DFT results

We ran r2SCAN+rVV10 on ordered Ta0.5Nb2.5Te2 (P4mm, No. 99) and found that its atomic volume is 22.6 Å3/atom.

When Al2ScLa5 (Amm2, No. 38) is calculated with DFT (PBEsol), the atomic volume is 27.8 Å3/atom.

We ran rev-vdW-DF2 on Al2Li3 (R-3m, No. 166) and found that its atomic volume is 16.0 Å3/atom.

When Be2Li3I7 (C2, No. 5) is calculated with r2SCAN+rVV10, the atomic volume is 32.1 Å3/atom.

When Te5I2 (R-3m, No. 166) is calculated with vdW-DF-cx, the atomic volume is 33.7 Å3/atom.

When NaAs4O6I (P6/mmm) is calculated with r2SCAN+rVV10, the atomic volume is 17.7 Å3/atom.

We ran DFT (r2SCAN) on BiYb2 (P63/mmc, No. 194) and found that its atomic volume is 29.6 Å3/atom.

We ran DFT (r2SCAN) on Ti4In2ON (P-3m1) and found that its atomic volume is 14.4 Å3/atom.